r2SCAN with HSE06's shift gives 82.4SiO2-17.6K2O glass (mol%) (remark: a learned potential made the glass) a calculated Tauc gap energy ET of 6.16 eV and a refractive index at a wavelength of 633 nm of 1.468.

r2SCAN with HSE06's shift gives 53.3HfO2-28.4TiO2-13.6La2O3-4.7Al2O3 glass (mol%) (remark: a learned potential made the glass) a calculated Tauc gap energy ET of 4.30 eV and a refractive index at a wavelength of 633 nm of 2.141.

r2SCAN with HSE06's shift predicts that 36.1Ta2O5-34SiO2-29.9SrO glass (mol%) (remark: a learned potential made the glass) has a calculated Tauc gap energy ET of 4.99 eV and a refractive index at a wavelength of 633 nm of 1.881.

r2SCAN with HSE06's shift gives 35.1Ta2O5-43.2SiO2-21.6HfO2 glass (mol%) (remark: a learned potential made the glass) a calculated Tauc gap energy ET of 4.97 eV and a refractive index at a wavelength of 633 nm of 1.870.

r2SCAN with HSE06's shift gives amorphous Ge22Se72S6 (remark: a learned potential made the glass; this method failed a lab check: Tauc gap, between like materials) a calculated Tauc gap energy ET of 1.92 eV.

r2SCAN with HSE06's shift predicts that amorphous Hf71Al22Mg7 oxide (remark: a learned potential made the glass) has a calculated Tauc gap energy ET of 5.71 eV and a refractive index at a wavelength of 633 nm of 1.991.

r2SCAN with HSE06's shift gives 77.3SiO2-15.3Y2O3-7.4Al2O3 glass (mol%) (remark: a learned potential made the glass) a calculated Tauc gap energy ET of 6.66 eV and a refractive index at a wavelength of 633 nm of 1.622.

r2SCAN with HSE06's shift predicts that amorphous Ge15Se64S21 (remark: a learned potential made the glass; this method failed a lab check: Tauc gap, between like materials) has a calculated Tauc gap energy ET of 1.91 eV.